[r2SCAN+rVV10] ReMoS4 (space group Pm), sheet, 2-layer: electronic density of states near the Fermi level (within about 0.2 eV) = 0.465 states/eV per atom
[PBE+D4] ordered In0.5Al0.5N(11-20) (space group P3m1), thickness t = 5.0 Å (remark: doubtful: it includes the strain energy of another functional's geometry): surface energy σ = 1.82 J m⁻²